| Formula | Functional | Forward activation barrier from the adsorbed reactant [eV] |
|---|---|---|
| CH₃CC(O)CHC* fragmentation step giving CH₃C* + CCHCO* on an Ru(0001) slab | RPBE//rev-vdW-DF2 | 0.40 |